Q: What does PBEsol give for Ti3C2F [P-4m2] (+2.25% shear strain between [100] and [001])?
A: The average nearest-neighbor distance ⟨dNN⟩ is 2.149 Å, the minimum first-shell distance around C is 2.118 Å and the first-shell C bond distance (max.) is 2.203 Å.

Task: estimate the PBEsol result for a two-dimensional crystal of SbScTe3.
Answer: average nearest-neighbor distance ⟨dNN⟩ 2.914 Å, geometric thickness (center to center of the outermost atoms) 7.062 Å, lattice parameter a 4.169 Å and average Sc-site bond length (6 nearest neighbors) 2.926 Å

Q: What does PBEsol give for K2NbO6Ta [P4/mmm] ((110)-plane biaxial strain: +1%, cell clamped out of plane)?
A: The average nearest-neighbor distance ⟨dNN⟩ is 2.169 Å, the minimum first-shell distance around K is 2.820 Å and the first-shell K bond distance (max.) is 2.848 Å.

Task: estimate the PBE result for LuO8ScTa2 [P2] (ε = +3% along [001], all other strain components zero).
Answer: average nearest-neighbor distance ⟨dNN⟩ 1.995 Å, minimum first-shell distance around O 1.913 Å and first-shell O bond distance (max.) 2.299 Å

Task: estimate the PBE+D3(BJ) result for O2SbTl [P4mm] ((001)-plane biaxial strain: -2.25%, cell clamped out of plane).
Answer: average nearest-neighbor distance ⟨dNN⟩ 2.190 Å, minimum first-shell distance around Tl 2.512 Å and first-shell Tl bond distance (max.) 2.512 Å

Q: What does PBEsol give for a two-dimensional crystal of SSe3V2 (in the W2SSe3 lattice)?
A: The average nearest-neighbor distance ⟨dNN⟩ is 2.400 Å, the geometric thickness (center to center of the outermost atoms) is 3.245 Å and the average V-site bond length (6 nearest neighbors) is 2.438 Å.

Q: What does PBEsol give for Al4PSb3 [P-43m] (in the Al4As3P lattice)?
A: The average nearest-neighbor distance ⟨dNN⟩ is 2.360 Å and the average Sb-site bond length (4 nearest neighbors) is 2.492 Å.

Q: What does PBEsol give for As4Ga5Sb [Cm] (ε = +4.5% along [010], all other strain components zero)?
A: The average nearest-neighbor distance ⟨dNN⟩ is 2.500 Å, the minimum first-shell distance around Sb is 2.643 Å and the first-shell Sb bond distance (max.) is 2.648 Å.

Q: What does PBE give for GeSi [P-3m1] ((0001)-plane biaxial strain: +4.5%, cell clamped out of plane)?
A: The average nearest-neighbor distance ⟨dNN⟩ is 2.474 Å, the minimum first-shell distance around Si is 2.467 Å and the first-shell Si bond distance (max.) is 2.512 Å.

Task: estimate the rev-vdW-DF2 result for Ge8SSe7 [Pm] ((001)-plane biaxial strain: +3%, cell clamped out of plane).
Answer: average nearest-neighbor distance ⟨dNN⟩ 2.562 Å, minimum first-shell distance around Ge 2.433 Å and first-shell Ge bond distance (max.) 2.638 Å

Task: estimate the PBE result for a two-dimensional crystal of MoS4W (isotropic in-plane strain of +0.5%).
Answer: average nearest-neighbor distance ⟨dNN⟩ 2.417 Å, geometric thickness (center to center of the outermost atoms) 3.125 Å, minimum first-shell distance around S 2.414 Å and first-shell S bond distance (max.) 2.426 Å

Q: What does PBEsol give for ScInAlN3 [P3m1] (+2% biaxial strain in the (0001) plane, other dimensions held)?
A: The average nearest-neighbor distance ⟨dNN⟩ is 2.201 Å, the minimum first-shell distance around Sc is 2.233 Å and the first-shell Sc bond distance (max.) is 2.244 Å.

Task: estimate the PBEsol result for MnBiS2Cl [C2/m] (+3% biaxial strain in the (001) plane, other dimensions held).
Answer: average nearest-neighbor distance ⟨dNN⟩ 2.552 Å, minimum first-shell distance around Bi 2.612 Å and first-shell Bi bond distance (max.) 3.005 Å

Task: estimate the PBEsol result for Ag3Sb [Pmmn] (+3% biaxial strain in the (010) plane, other dimensions held).
Answer: average nearest-neighbor distance ⟨dNN⟩ 2.946 Å, minimum first-shell distance around Sb 2.958 Å and first-shell Sb bond distance (max.) 3.138 Å

Task: estimate the PBE result for AlCuGd [P63mc] (in the GdCuSn lattice).
Answer: average nearest-neighbor distance ⟨dNN⟩ 2.834 Å and average Al-site bond length (3 nearest neighbors) 2.641 Å

Q: What does LDA give for ZrW2TiSi4 [Pmm2] (+1% biaxial strain in the (100) plane, other dimensions held)?
A: The average nearest-neighbor distance ⟨dNN⟩ is 2.590 Å, the minimum first-shell distance around Zr is 2.745 Å and the first-shell Zr bond distance (max.) is 2.989 Å.